1. La₃Ni₂Ge₂ (Immm): DFT (r2SCAN) V/N 23.7 A^3/atom
2. SrTa₃O₆ (R3m): DFT (r2SCAN) cell length a 12.13 angstrom, c 2.827 angstrom
3. scheelite-type BaWO₄ (I4₁/a), substitutional Er on the W site (Er_{W}), substituted fraction x = 1/4: r2SCAN+SOC total magnetization of the cell 5.933 Bohr magnetons, largest single-site spin moment (m_max) 3.063 Bohr magnetons, largest magnitude of the atomic orbital moment μ_L 1.028 Bohr magnetons
4. Ti₃Au₄Al (I4/mmm), (100) facet, 6.6 Å slab: DFT-PBEsol average nearest-neighbour interatomic distance 2.679 angstrom, film thickness (nucleus to nucleus) 4.705 angstrom, minimum nearest-neighbour distance 2.618 angstrom
5. Cd4SSe3 (Pmm2), neutral S-on-Se antisite (site 2 of 2), 32-atom cell, from the pure elements: hybrid DFT (HSE06) (remark: doubtful: it includes the strain energy of another functional's geometry) ΔE_f -0.01 eV
6. Cd₂HgC₃N₆ (C2/m): DFT-PBEsol orientationally averaged electronic relative permittivity ε_r,∞ 5.289, zero-frequency electronic refractive index (directional average) 2.300
7. perovskite CaSnO₃, substitutional Bi on the Sn site (Bi_{Sn}), substituted fraction x = 1/8: hybrid DFT (HSE06) cell length a 5.720 angstrom, unit-cell edge length b 7.945 angstrom, c 5.541 angstrom, average distance from the dopant site to its 6 nearest neighbors 2.182 angstrom, relative variation of the volume per atom 2.115 %
8. NbCo3, (0001) film, about 14 Å thick: DFT (r2SCAN) (remark: doubtful) vacuum work function 4.90 eV